Simulation summary

According to rev-vdW-DF2//r2SCAN+rVV10, the reaction Hf* + 4 F* + SiCl4(g) → HfF3Cl(g) + SiFCl3(g) at the added Hf atom (originally bonded to 6 F) on HfF4(100) with one added HfF4 unit (1.52 nm² cell) (remark: r2SCAN+rVV10 missed its lab check on which materials etch) has an overall reaction energy per atom removed of 1.11 eV.
At the RPBE-D3//r2SCAN+rVV10 level, Co(CO)3(NO) adsorbed on β-Si3N4(0001) with 6.0 NH2 and 6.0 NH per nm² (coverage 0.67 per nm², intact) (remark: not checked against measurements) shows an adsorption energy E$_{ads}$ (negative = exothermic) of -0.40 eV.
At the ωB97M-V//r2SCAN+rVV10 level, adsorbed XeF$_{2}$ on a fluorinated wz-ZnO (10-10) surface carrying 11.9 F atoms per nm² (coverage 0.75 per nm², reacted: split into XeF (on O) and F (on Zn), 1 Xe-F bond opened) (remark: not checked against measurements; the surface is metastable, as it has a lower form; other products may be lower) shows a reactive chemisorption energy, gas-phase reference (negative = exothermic) of -1.22 eV.
At the ωB97M-V without VV10//ωB97X-D3(BJ) level, gaseous RuCl3 (name: ruthenium trichloride) shows a dipole moment μ of 0.60 D.
According to rev-vdW-DF2, the reaction SiH2N(CH3)2* → SiHN(CH3)2* + H* on Ni/Si-terminated NiSi(010) (axes b < a < c) (remark: not checked against measurements) has a reaction energy at infinite separation of the adsorbed species of -0.42 eV.
At the ωB97M-V/C-PCM//B3LYP-D4 with no outer waters and a literature proton hydration energy level, the acid ionization [Cu(C$_{6}$H$_{4}$O$_{2}$)(H$_{2}$O)$_{2}$](aq) ⇌ H⁺(aq) + [Cu(C$_{6}$H$_{4}$O$_{2}$)(OH)(H$_{2}$O)]⁻(aq) (ligand, in any protonation state: catecholate) (remark: the same calculation in ωB97M-V/SMD missed its lab check; a ligand is largely a radical, so the oxidation state is only formal) shows an acid ionization constant (pK_a) at 25 °C of 6.7.
According to B2GP-PLYP-D3(BJ)//ωB97X-D3(BJ), dissociative electron attachment to gas-phase AsCl yielding Cl⁻ and As (remark: not checked against measurements) has a 0 K thermochemical threshold energy of -0.43 eV.
At the PBEsol on r2SCAN geometries level, the growth-type intrinsic stacking fault (I1) on (0001) in Ge (P6$_{3}$/mmc, hexagonal) (remark: not checked against measurements) shows a planar fault energy of -40.2 mJ/m².